Q: What does transition-state theory on HSE06-D3(BJ)//r2SCAN+rVV10 with a ωB97M-V cluster correction give for the reaction O-WCl4* + ZnEt2 → O-WEtCl3* + ZnEtCl (ligand swap with a co-reactant; following O-H* + WCl5 → O-WCl4* + HCl; the grafted W is bonded to one O and one OH of the surface) on hydroxylated (101) surface of α-cristobalite SiO₂, 4.9 OH nm⁻², all single silanols (periodic surface cell, 1.63 nm²) (remark: not checked against measurements)?
A: The log10 of the rate constant of crossing the barrier in s⁻¹ (from the adsorbed state, 100 °C) is 9.4, the log10 of the rate constant of crossing the barrier in s⁻¹ (from the adsorbed state, 200 °C) is 10.2, the log10 of the rate constant of crossing the barrier in s⁻¹ (from the adsorbed state, 300 °C) is 10.7 and the log10 of the rate constant of crossing the barrier in s⁻¹ (from the adsorbed state, 400 °C) is 11.1.

Q: What does rev-vdW-DF2//r2SCAN+rVV10 give for the etch step *La + *OH + HBr(g) → *La-Br + H2O(g) (HBr turning OH into H2O; once the site has reacted with 1 HBr) on bare hexagonal La₂O₃(0001) (supercell cross-section 1.20 nm²) (remark: not checked against measurements)?
A: The reaction energy (from the separated reactants to the separated products) is -0.56 eV.

Task: estimate the HSE06-D3(BJ)//r2SCAN+rVV10 result for the ligand transfer F* + GaCl3 → Cl* + GaFCl2, which hands Cl to a top Mg atom (originally bonded to 5 F) on MgF₂(110) facet (1.58 nm^2 surface supercell) (remark: not checked against measurements; the ligand ends on another atom).
Answer: reaction energy (from the separated reactants to the separated products) 0.65 eV

Task: estimate the DFT (r2SCAN) result for the 14 O atoms (those within 4 Å of the defect) at an O vacancy holding one H (charge -1; as H on metal; the missing O was bonded to 1 In, 1 Ga and 2 Zn; nearest metals Zn at 1.6 Å, Zn at 1.8 Å, Ga at 2.2 Å, In at 2.3 Å and Zn at 2.6 Å) in a-In–Ga–Zn–O with cation ratio In:Ga:Zn = 1:3:6 (remark: not checked against measurements; a learned potential made the glass; it may ionize in a larger cell; metals trap two of the electrons, and in HSE06 such forms are almost never as stable as charge +1; without the cell's charged background, about 0.2 eV higher per unit of positive charge).
Answer: mean initial-state O 1s binding-energy shift (relative to the same atoms without the defect) -0.19 eV

Q: What does rev-vdW-DF2 give for the band of the Hf-O stretch of O bonded to Hf and Si (mixed with the Si-O stretch of O bonded to Hf and Si; motion of the slab's own bonds; one mode per cell) at the reacting site after the step O-H* + HfCl4 → O-HfCl3* + HCl on Si₀.₅Ge₀.₅(100), with OH on each dimer's Si and H on its Ge, on alternate sides of the row (supercell cross-section 1.2 nm²) (remark: one random arrangement of the alloy; the product may have lower forms)?
A: The harmonic wavenumber is 440 cm-1.

Task: estimate the hybrid DFT (HSE06) result for a lanthanum dopant on a hafnium site next to a tantalum dopant on a hafnium site in HfO₂ (space group Pca2₁) (charge -1, spin 1/2, about C1 symmetry, nucleus: La with 8 O at 2.21 to 2.89 Å, part of the defect, 3.57 Å from the atom with the most spin) (remark: hardly checked against measurements for such a metal; the electron may be partly the host's own; the isotropic part lacks core polarization).
Answer: isotropic ¹³⁹La hyperfine coupling a -9.08 MHz and axial ¹³⁹La hyperfine coupling b (A∥ = a + 2b) 0.98 MHz

Q: What does RPBE ΔSCF on r2SCAN+rVV10 geometries give for a C atom (bonded to 3 H and N; one of 4 alike) of intact adsorbed Hf(NEtMe)4 on pristine W(110) (coverage 0.67 × 10¹⁴ cm⁻²) (remark: not checked against measurements)?
A: The core-level C 1s binding-energy shift (relative to C bonded to 3 H and N in gaseous Hf(NEtMe)4, a mean over 4 such atoms, after adding the adsorbate-free surface's work function) is -0.60 eV.

Task: estimate the r2SCAN ΔSCF on r2SCAN+rVV10 geometries result for a C atom (in C5HF6O2; bonded to O and 2 C; one of 2 alike) of reacted hexafluoroacetylacetone (enol) (split into C5HF6O2 (on Ti) and H (on O)) on clean anatase TiO₂(101) (coverage 0.86 × 10¹⁴ cm⁻²) (remark: not checked against measurements; other products may be lower).
Answer: initial-state part of the C 1s shift (relative to C bonded to O and 2 C in gaseous Hhfac, a mean over 2 such atoms) 0.06 eV

Task: estimate the ωB97M-V//ωB97X-D3(BJ) result for the gas-phase dissociative ionization e⁻ + Sb(OH)(OiPr)2 → Sb(OiPr)2 + OH⁺ + 2 e⁻ (remark: not checked against measurements).
Answer: thermochemical threshold energy at 0 K 16.80 eV

Task: estimate the PBEsol on r2SCAN+rVV10 geometries result for a shorted capacitor of tetragonal (P4mm) BaTiO3 (001) between VN(001) electrodes (16 cation planes thick, ending in TiO2 below and BaO above, rock-salt VN strained to fit the film, abrupt single-domain model, polarized toward the top interface) (remark: the same calculation in HSE06 missed its lab check; carriers spilled into the film in r2SCAN+rVV10, so barriers and fields reflect a pinned band edge, not the interface).
Answer: electron barrier (interface that the polarization points away from) -0.17 eV, electron barrier (interface that the polarization points toward) -0.08 eV, hole barrier (interface that the polarization points away from) 2.00 eV and hole barrier (interface that the polarization points toward) 1.91 eV

Q: What does r2SCAN-D4//ωB97X-D3(BJ) give for the gas-phase abstraction ZrF4 + SiCl3 → ZrF3 + SiCl3F (remark: the same calculation in ωB97M-V missed its lab check on transition metals' reaction enthalpies)?
A: The reaction enthalpy at 298 K is 22.9 kJ/mol.

Task: estimate the DFT (PBEsol) result for the band of the Mo-Cl stretch of Cl bonded to Mo (mixed with the skeletal bend at Mo bonded to Cl and three O; one mode per cell) at the reacting site after the step O-H* + MoO2Cl2 → O-MoO2Cl* + HCl on Y₂O₃(111) (bixbyite, hydroxylated, 3.1 bridging OH/nm²) (supercell cross-section 1.9 nm²) (remark: the product may have lower forms).
Answer: mean length of the stretching bonds 2.260 Å

Q: What does harmonic transition-state theory on rev-vdW-DF2 give for the reaction Al(CH3CH(CH2)CH3)3* → Al(CH3CH(CH2)CH3)2* + CH3CH(CH2)CH3* on Al-terminated RuAl(100) precovered with 1.2 chd per nm² (1.61 nm² cell, chd: 1,3-cyclohexadiene) (remark: this method missed its lab check on clean surfaces' barriers; the path may rise further; any barrier to entering the layer is left out; only an estimate, as no saddle converged; may be too fast, as any rise to the separated fragments isn't counted)?
A: The log10 of the reaction probability per collision from the gas (300 °C, if the layer doesn't block it) is 0.0.

Task: estimate the DFT (PBEsol) result for an isolated O adatom on Rh(111) (remark: the same calculation in r2SCAN+rVV10 missed its lab check on barriers).
Answer: hopping diffusion barrier in the easiest direction 0.524 eV

Q: What does ωB97X-D3(BJ) give for the gas-phase ligand exchange NbH3Cp2 + SiH2Cl2 → NbH2Cp2Cl + SiH3Cl?
A: The reaction entropy at 298 K and 1 bar is -0.5 J/(mol K) and the zero-point contribution to the reaction enthalpy is 0.5 kJ/mol.

Q: What does DFT (PBEsol) give for the band of the antisymmetric Si-C stretch of CH3 bonded to Si (2 modes per cell) at the reacting site after the step C-H* + SiMe3(NMe2) → C-SiMe3* + HNMe2 on diamond(111), with one H on each top C atom (0.9 nm² cell) (remark: not checked against measurements; the product may have lower forms)?
A: The infrared intensity (per cell, field normal to the surface) is 0.0 km/mol.